DFT results

| Formula | Symmetry | Case | Theory | Remark | Quadrupole coupling eQVzz/h of ⁷⁵As [MHz] | Net spin on the atom (in its Voronoi cell) [electrons] |
|---|---|---|---|---|---|---|
| gallium(III) arsenide (GaAs) | - | complex of a vacancy on the Ga sublattice and a H interstitial defect (V_Ga–H_i), charge 0, spin 1, about Cs symmetry, nucleus: As with 4 Ga at 2.45 to 2.47 Å, 4.04 Å from the atom with the most spin, mean of 2 alike | PBEsol on HSE06 geometries | the ground state is unsure; not a gapped ground state in this method | 6.38 | 0.040 |
| quartz (silicon dioxide) | No. 154 | complex of an As dopant on a Si site and a B dopant on a Si site (AsSi–BSi), charge -1, spin 1/2, about C1 symmetry, nucleus: As with 4 O at 1.75 to 1.89 Å, part of the defect and with the most spin | DD-PBE0 on HSE06 geometries | this charge is never the stable one | 90.1 | 0.381 |